According to DFT-PBEsol, an interstitial Mg atom in indium(III) arsenide (charge +2) (remark: the host's gap nearly or wholly closes in this functional) has an on-site force constant of Mg (in any direction) of 4.9 eV/Å².